Simulation summary

Formula; Space group; Case; Theory; Remark; Result
platinum film strained to the in-plane lattice constant of bare cubic TaN(100); -; -; RPBE; "the same calculation in r2SCAN+rVV10 missed its lab check on wetting; a layer relaxed to another structure in this method; includes a change of the substrate itself; a soft, vacancy-free slab, unlike the real crystal"; ΔE per atom for adding monolayer 3 from unstrained bulk metal 0.20 eV
AlSb; F-43m; boron interstitial; r2SCAN+rVV10; "the spin is unsure; a lower state may be missing"; "N_unpaired (q = -2) 1; B site-projected magnetic moment inside the PAW augmentation sphere, defect charge -2 0.01 μB"
Pd diffusion along the coincidence interface of Ir(111) with O-terminated α-quartz SiO2(0001); -; matched at 13:4 surface cells, rotated by 13.9°, SiO2 strained by -0.4% and -0.4%; RPBE; "the same calculation in r2SCAN missed its lab check; an idealized interface"; ΔE for moving the solute from its most stable bulk Ir site to the segregation site (negative = downhill) -0.96 eV
bare Al(111); -; "C atom (in C6O5W; bonded to O and W; one of 5 alike) of reacted W(CO)6 (split into C6O5W (on Al) and O (on Al)), coverage 0.91 per nm²"; r2SCAN+rVV10; other products may be lower; "carbon–oxygen bond length 1.16 Å; carbon–tungsten bond length 2.02 Å; height above the topmost non-hydrogen atom of the adsorbate-free surface 3.4 Å"